We ran PBE+D3(BJ) on In4AlGaAs3Sb3 in Cm (remark: doubtful: it includes the strain energy of another functional's geometry) and found that its heat of formation is -0.10 eV/atom.

We ran MS2 on Cd4ZnSe3S2 in Cm, no. 8 (remark: doubtful: it includes the strain energy of another functional's geometry) and found that its heat of formation is -0.59 eV/atom.